Calculated properties

## Ta2SrBaO6 in P4/mmm, +3.6% shear strain between [001] and [110]
GGA-PBEsol results
e-ph coupling constant: 0.232
electron mean free path (EMFP) at room temperature: 16.04 nm

## In5As4Sb in I-4, +1.2% shear strain between [001] and [110]
PET-OMat-S (machine-learned potential) results
lowest zone-centre optic mode frequency (negative when imaginary): 53.31 cm-1

## AlGaIn2Sb4 in R3m
B1WC results
calculated band gap E_g: 0.5 eV

## In2GaAlP4 in Pm, -3% uniaxial strain along [010]
GFN1-xTB (tight binding) results
lowest zone-centre optic mode frequency (negative when imaginary): 41.71 cm-1

## TaAlCaSrO6 in F-43m
HSE06 hybrid DFT results
calculated band gap E_g: 5.2 eV

## Al2Cu2NiRhTa2 in P-4m2
DFT-LDA results
mean density of states in a window of roughly ±0.2 eV centred on E_F: 0.350 states/eV per atom

## PtNiW2 in Pmmm
GGA-PBEsol results
remark: without LO-TO splitting
maximum zone-center phonon frequency (no LO-TO splitting): 224 cm-1

## CuCs5SbAs in R3m
GGA-PBEsol results
harmonic mean of the directional hole effective masses: 0.751 m0
Hill shear modulus: 5.33 GPa
VRH Young's modulus: 14.36 GPa
highest Gamma-point phonon wavenumber of the calculated cell: 262.2 cm-1
ΔH_mix relative to Cs5CuSb2 (R-3m) and Cs5CuAs2 (R-3m): 0.198 meV atom⁻¹
Poisson's ratio (Hill): 0.346